- BiMgAsO4 in Cm: r2SCAN D_calc 6.137 g/cm^3, average nearest-neighbor distance ⟨dNN⟩ 1.984 angstrom, cell length a 10.15 angstrom, cell parameter along the b axis 3.220 angstrom, cell parameter along the c axis 6.752 angstrom, lattice angle β of the conventional cell 114.1 °
- ordered Mg0.25Cd0.25Zn0.5Te in R3m: r2SCAN D_calc 5.123 g/cm^3, average nearest-neighbor distance ⟨dNN⟩ 2.694 angstrom, cell length a 4.452 angstrom, cell parameter along the c axis 44.06 angstrom, mean distance between the tellurium site and the 4 closest atoms 2.737 angstrom
- ZnTaHf in Fmmm: r2SCAN D_calc 13.28 g/cm^3, average nearest-neighbor distance ⟨dNN⟩ 2.678 angstrom, cell length a 4.974 angstrom, cell parameter along the b axis 9.225 angstrom, cell parameter along the c axis 9.260 angstrom, mean distance between the zinc site and the 10 closest atoms 2.717 angstrom
- Sn3STe5 in P3m1: rVV10 D_calc 6.123 g/cm^3, average nearest-neighbor distance ⟨dNN⟩ 3.035 angstrom, cell length a 4.352 angstrom, cell parameter along the c axis 16.97 angstrom, average Sn-site bond length (first coordination sphere) 3.047 angstrom
- BaSiF6 in Fm-3m: r2SCAN D_calc 2.951 g/cm^3, average nearest-neighbor distance ⟨dNN⟩ 1.806 angstrom, cell length a 8.567 angstrom, mean distance between the barium site and the 6 closest atoms 2.590 angstrom [observed: BaSiF6 (R-3m): density = 4.279 g/cm³ (288 K)]
- ordered In0.5Al0.25Ga0.25Te in P1: PBEsol D_calc 5.887 g/cm^3, average nearest-neighbor distance ⟨dNN⟩ 2.788 angstrom, cell length a 6.604 angstrom, cell parameter along the b axis 6.647 angstrom, cell parameter along the c axis 6.960 angstrom, mean distance between the tellurium site and the 2 closest atoms 2.646 angstrom
- PbSc2Ge in Pm: r2SCAN D_calc 6.924 g/cm^3, average nearest-neighbor distance ⟨dNN⟩ 2.836 angstrom, Pb–neighbour distance averaged over the 9 closest atoms 2.975 angstrom, Ge–neighbour distance averaged over the 9 closest atoms 2.976 angstrom
- Zr3MoPt2 in P4/mmm: r2SCAN D_calc 11.35 g/cm^3, average nearest-neighbor distance ⟨dNN⟩ 2.864 angstrom, cell length a 3.412 angstrom, cell parameter along the c axis 9.552 angstrom, mean distance between the platinum site and the 14 closest atoms 3.083 angstrom
- In5N3Sb2 in R-3m: PBEsol D_calc 7.846 g/cm^3, average nearest-neighbor distance ⟨dNN⟩ 2.607 angstrom, cell length a 3.325 angstrom, cell parameter along the c axis 57.01 angstrom, mean distance between the antimony site and the 6 closest atoms 3.258 angstrom
- Sn3NbTa2Se6 in P-62m: r2SCAN D_calc 7.497 g/cm^3, average nearest-neighbor distance ⟨dNN⟩ 2.680 angstrom, cell length a 5.966 angstrom, cell parameter along the c axis 9.231 angstrom, Ta–neighbour distance averaged over the 6 closest atoms 2.587 angstrom, Nb–neighbour distance averaged over the 6 closest atoms 2.599 angstrom
- TiSnO4 in Pmma, 2 + 2 superlattice: r2SCAN D_calc 5.058 g/cm^3, average nearest-neighbor distance ⟨dNN⟩ 1.978 angstrom, cell length a 3.912 angstrom, cell parameter along the b axis 3.849 angstrom, cell parameter along the c axis 10.05 angstrom, Ti–neighbour distance averaged over the 6 closest atoms 1.977 angstrom
- AlS in Pnnm: PBEsol D_calc 2.170 g/cm^3, average nearest-neighbor distance ⟨dNN⟩ 2.297 angstrom, cell length a 5.390 angstrom, cell parameter along the b axis 9.314 angstrom, cell parameter along the c axis 3.600 angstrom, mean distance between the aluminum site and the 4 closest atoms 2.374 angstrom